DFT results

compound  symmetry  case  theory  density of states within about 0.4 eV of the Fermi level [states/eV per atom]
Zr4N3  R3m  neutral N vacancy (site 1 of 3), 28-atom cell  PBEsol  0.513
tetragonal Nb2Ru3In  P4/mmm, tetragonal  -  optB86b-vdW  0.922
Ni5CuGe2  Pbam  Bi substituting for Ge, 1 in 8  HSE06  0.347
monoclinic Zr2MoWSi2  C2/m, monoclinic  -  LDA  0.536